crystal	symmetry	case	method	result
MgPd2Sb	Fm-3m	-	DFT (r2SCAN)	mean atomic volume 17.1 Å³ per atom
strontium tellurate (SrTeO4)	No. 60	interstitial hydrogen	r2SCAN with HSE06 band edges	zero-phonon line energy E_ZPL for capture of a hole by the defect with charge -1 2.95 eV; dFC (hole capture, initial charge state -1) 1.42 eV; average vibrational quantum for hole capture by a center of charge -1 49 meV; lower-bound Huang-Rhys factor for capture of a hole by the defect with charge -1 29.1; classical barrier for nonradiative hole capture in charge state -1 0.41 eV; vertical emission energy for radiative hole capture by the -1 state 1.52 eV